Calculated properties

Crystal & Case & Functional & Remark & Result \\
\hline
free-standing cubic (P4̄3m) HfO₂(111) slab with 5 cation layers & after adsorption of 1 HF per 44 Å² on each of the two surfaces & r2SCAN on r2SCAN+rVV10 geometries & not checked against measurements; the film left that phase as it relaxed, and what it became depends on the search; the bare film was held to its symmetry & energy change from the bare film (per HF taken up, negative if favorable) -2.512 eV \\
free-standing (001) slab of polar orthorhombic (Pca21) Hf₀.₅Zr₀.₅O₂ with 6 cation layers & polar axis along c, alternating Hf/Zr layers, 3 F⁻ added to the positive face and 3 F substituted for O on the negative face per 1×2 cell (53 Å²) & r2SCAN on r2SCAN+rVV10 geometries & not checked against measurements; includes the effect of the field from its faces' net charge; it may have no barrier to the lower form; rough, as the bare film leaves this phase; only metastable & energy change from the bare film (per pair of charges put on the faces, taking up HF and giving off H2O, negative if favorable) -2.512 eV \\
free-standing (001) slab of polar orthorhombic (Pca21) ZrO₂ with 4 cation layers & polar axis ∥ c, H₂O coverage of 2 per 27 Å² cell on each face, face signs from as-cut P & PBEsol on r2SCAN+rVV10 geometries & the same calculation in r2SCAN+rVV10 missed its lab check; the film left that phase as it relaxed, and what it became depends on the search; rough, as the bare film leaves this phase & energy change from the bare film (per H2O taken up, negative if favorable) -1.366 eV \\